First-principles data

According to PBEsol, Cu segregated to the Σ11 (113)[11̄0] symmetric tilt GB in face-centred cubic Rh (with 1.19 solute atoms per square nanometre) (remark: the same calculation in r2SCAN missed its lab check) has a strongest-binding-site segregation energy, relative to the most stable site in bulk Rh (negative if bound) of -0.15 eV.